{"formula": "Nb₅Te₄", "sg": "I4/m", "case": "Lu atom occupying a Nb lattice site (Lu_Nb) (7-fold site), sublattice concentration 1/15", "xc": "HSE06 hybrid DFT", "remark": "doubtful: the cells may differ in a second way, such as a distortion that only some of them made, so their differences needn't come from the stated change", "substitution energy [eV]": -1.23}
{"formula": "thortveitite (Sc₂Si₂O₇)", "case": "Nb atom occupying a Sc lattice site (Nb_Sc), sublattice concentration 1/6", "xc": "HSE06 hybrid DFT", "remark": "doubtful: it includes the strain energy of another functional's geometry", "substitution energy [eV]": 4.67}